formula, case, theory, remark, result
H interstitial in amorphous InGaZnO₄ (cooling rate 270 K/ps), "168-atom cell, configuration 8", DD-PBE0, "a learned potential made the glass; the activation energy is too high, to judge by measurements; the highest saddle's energy is only estimated", "activation energy for long-range migration out of the deepest trap site, charge +1 1.25 eV"
interstitial H in amorphous In-Ga oxide (In:Ga = 2:1), 180-atom sample no. 4, HSE06 (relaxed in HSE06), "a learned potential made the glass; the activation energy is too high, to judge by measurements", "activation energy for long-range migration out of the deepest trap site, charge +1 1.22 eV"
V_O in a-In-Ga-Zn-O (In:Ga:Zn = 10:1:1), "177-atom cell, configuration 5", DD-PBE0, a learned potential made the glass; not checked against measurements, "activation energy for long-range migration out of the deepest trap site, charge +2 1.27 eV"
an O vacancy in amorphous In-Ga-Zn oxide (In:Ga:Zn = 1:1:2), mean over samples, DD-PBE0, a learned potential made the glass; not checked against measurements, "activation energy for long-range migration out of the deepest trap site, charge +2 1.36 eV"
oxygen vacancy in amorphous indium–zinc oxide (In:Zn atomic ratio 1:3), "153-atom cell, configuration 3", r2SCAN meta-GGA, a learned potential made the glass; not checked against measurements, "activation energy for long-range migration out of the deepest trap site, charge +2 1.54 eV"
hydrogen interstitial defect in amorphous In-Ga-Zn oxide of metal composition In:Ga:Zn = 3:1:2, "168-atom cell, configuration 4", HISS, "a learned potential made the glass; the activation energy is too high, to judge by measurements", "activation energy for long-range migration out of the deepest trap site, charge +1 1.27 eV"
an O vacancy in amorphous In-Ga-Zn oxide (In:Ga:Zn = 3:2:1), 174-atom sample no. 7, HSE06 hybrid DFT, a learned potential made the glass; not checked against measurements, "activation energy for long-range migration out of the deepest trap site, charge +2 1.17 eV"
interstitial H in amorphous In-Ga oxide (In:Ga = 3:1), 180-atom sample no. 8, HSE06 hybrid DFT, "a learned potential made the glass; the activation energy is too high, to judge by measurements", "activation energy for long-range migration out of the deepest trap site, charge +1 1.48 eV"